According to r2SCAN, the (010) surface of Sc2Se3 [Fddd] (ending in Sc2Se3 over Sc2Se3, from the bulk band edges) has an electron affinity (EA) of 4.51 eV.